* bare Mo(110), C atom (bonded to O and 2 C, and to Mo of the surface) of intact adsorbed acetylacetone (enol), coverage 0.89 per nm²: PBEsol ΔSCF on r2SCAN+rVV10 geometries (remark: not checked against measurements) core-level C 1s binding-energy shift (relative to C bonded to O and 2 C in gaseous Hacac, 1.25, 1.43 and 1.50 Å from its heavy neighbours, after adding the adsorbate-free surface's work function) -2.04 eV
* amorphous Al2O3 with 7.2 OH per nm², C atom (bonded to 3 H and N; one of 2 alike) of intact adsorbed HNMe2, coverage 0.90 per nm²: HSE06 ΔSCF on r2SCAN+rVV10 geometries (remark: not checked against measurements; one small patch, and a learned potential made the glass; the surface is metastable, as it has a lower form) core-level C 1s binding-energy shift (relative to C bonded to 3 H and N in gaseous HNMe2) 0.08 eV
* adsorbate-free Ru (0001) facet, C atom (bonded to H, 2 C and Ru, and to Ru of the surface; one of 2 alike) of intact adsorbed Ru(EtCp)2, at a coverage of 0.99/nm²: r2SCAN ΔSCF on r2SCAN+rVV10 geometries (remark: not checked against measurements; at best metastable, as a reacted form is lower) shift in carbon 1s binding energy from that of carbon bonded to H, 2 C and Ru in gaseous bis(ethylcyclopentadienyl)ruthenium, 1.43, 1.43 and 2.18 Å from its non-hydrogen neighbors, once the adsorbate-free surface's work function is added 0.18 eV, initial-state part of the C 1s shift (relative to C bonded to H, 2 C and Ru in gaseous Ru(EtCp)2, 1.43, 1.43 and 2.18 Å from its heavy neighbours, after adding the adsorbate-free surface's work function) 2.34 eV, final-state (screening) part of the C 1s shift (relative to C bonded to H, 2 C and Ru in gaseous Ru(EtCp)2, 1.43, 1.43 and 2.18 Å from its heavy neighbours, after adding the adsorbate-free surface's work function) -2.16 eV
* Si, C interstitial defect neighboring an Al substitutional, charge -1, atom: C with 3 Si at 1.76 to 1.80 Å, part of the defect: r2SCAN ΔSCF (remark: such values missed their lab check; one k-point can split like atoms by about 0.3 eV) C 1s core-level binding energy shift relative to substitutional C on the Si site in charge state 0 -2.88 eV, initial-state term of ΔEB(C 1s) (reference: C on the Si site, defect charge 0) -2.82 eV, final-state relaxation contribution to the C 1s BE shift (reference: C on the Si sublattice at charge 0) -0.06 eV
* hydroxylated m-ZrO₂(-111) at a bridging OH coverage of 4.5 nm⁻², C atom (in C6H5S; bonded to H and 2 C; one of 5 alike) of reacted PhSH (split into C6H5S (on Zr) and H (on O)), at a coverage of 0.75/nm²: HSE06 ΔSCF on r2SCAN+rVV10 geometries (remark: not checked against measurements; other products may be lower) core-level C 1s binding-energy shift (relative to C bonded to H and 2 C in gaseous PhSH, 1.39 and 1.40 Å from its heavy neighbours) -1.36 eV
* am-SiO₂ with a surface OH concentration of 4.1 per nm², C atom (in a molecule with no bond to the surface; bonded to 2 C; one of 2 alike) of intact adsorbed 3-hexyne, at a coverage of 0.69/nm²: HSE06 ΔSCF on r2SCAN+rVV10 geometries (remark: not checked against measurements; one small patch, and a learned potential made the glass; the surface is metastable, as it has a lower form) core-level C 1s binding-energy shift (relative to C bonded to 2 C in gaseous hexyne) 0.58 eV
* am-InGaZnO₄ with a surface OH concentration of 6.9 per nm², C atom (in C6H18HfN3; bonded to 3 H and N; C-N 1.47 Å) of the adsorbed product of the step O-H* + Hf(NMe2)4 → O-Hf(NMe2)3* + HNMe2, at a coverage of 0.86/nm²: PBEsol ΔSCF on r2SCAN+rVV10 geometries (remark: not checked against measurements; one small patch, and a learned potential made the glass; the surface is metastable, as it has a lower form; the product may have lower forms) C 1s CLS vs. the C site with one N and 3 H as bonded neighbours in gas-phase TDMAHf -0.29 eV
* am-HfO₂ with a surface OH concentration of 6.7 per nm², C atom (bonded to 3 H and C; one of 4 alike) of intact adsorbed Si(OEt)4, at a coverage of 0.84/nm²: HSE06 ΔSCF on r2SCAN+rVV10 geometries (remark: not checked against measurements; one small patch, and a learned potential made the glass; a bond of the surface opens) core-level C 1s binding-energy shift (relative to C bonded to 3 H and C in gaseous Si(OEt)4) -0.70 eV
* adsorbate-free Co (0001) facet, C atom (in C4H10Al; bonded to 3 H and C; one of 2 alike) of reacted AlEt3 (split into C4H10Al (on Co) and C2H5 (on Co)), at a coverage of 1.19/nm²: RPBE ΔSCF on r2SCAN+rVV10 geometries (remark: not checked against measurements; other products may be lower) core-level C 1s binding-energy shift (relative to C bonded to 3 H and C in gaseous AlEt3, after adding the adsorbate-free surface's work function) -1.19 eV
* clean RuAl(110), C atom (bonded to H, 2 C and Ru; C-C 1.44 to 1.46 Å, C-Ru 2.12 Å; one of 2 alike) of intact adsorbed Ru(EtCp)2, at a coverage of 1.00/nm²: PBEsol ΔSCF on r2SCAN+rVV10 geometries (remark: not checked against measurements; partly dissociated, with a bond stretched by over 18%; at best metastable, as a reacted form is lower) shift in carbon 1s binding energy from that of carbon bonded to H, 2 C and Ru in gaseous bis(ethylcyclopentadienyl)ruthenium, 1.43, 1.43 and 2.18 Å from its non-hydrogen neighbors, once the adsorbate-free surface's work function is added -0.83 eV
* 4H-SiC (P63mc), interstitial B, 4H polytype, charge +3, atom: C with 1 B at 1.74 Å and 4 Si at 1.93 to 2.05 Å, 1.7 Å from the defect: r2SCAN ΔSCF (remark: such values missed their lab check) carbon 1s core-electron binding energy minus its value at the same site in the defect-free lattice 2.19 eV, C 1s BE shift referenced to the mean over C sites in the pristine host 2.22 eV, C 1s BE shift due to initial-state effects, relative to the same lattice site in the pristine bulk 2.30 eV, ΔEB(C 1s) due to final-state effects (vs. the same site in the pristine host) -0.11 eV
* SiO2 on the polar faces of 4H-SiC (model 4), C atom (bonded to 1 C at 1.57 Å and 3 Si at 1.92 to 1.95 Å; 1.6 Å from the defect's centre; 1.3 Å into the 4H-SiC from the interface at the Si face (0001) of 4H-SiC) at a C dangling bond (backed by three C, a C on a Si site of the top layer) (charge 0; spin moment 1 μB; 1.1 Å into the 4H-SiC from the interface at the Si face (0001) of 4H-SiC) in a stack: PBEsol ΔSCF on HSE06 geometries (remark: atoms' shifts narrowly missed their lab check; one small model of the interface; the mean of any spin-split line) EB(C 1s) − ⟨EB⟩(C 1s inside defect-free 4H-SiC) 0.83 eV
* cubic diamond (C), Sb substitutional, charge +1, atom: C with 3 C at 1.51 Å and 1 Sb at 1.87 Å, 1.9 Å from the defect: PBEsol ΔSCF on r2SCAN geometries (remark: such values missed their lab check) C 1s core-electron binding energy shift (ΔCEBE) relative to the pristine lattice 0.25 eV